DFT results

With HSE06 + spin-orbit coupling, we obtain for holes in monoclinic SnBa2Te2S2 [P21/m, #11] a Seebeck coefficient α for a doping density of 1e+21/cm³ at 300 K of 20 uV/K.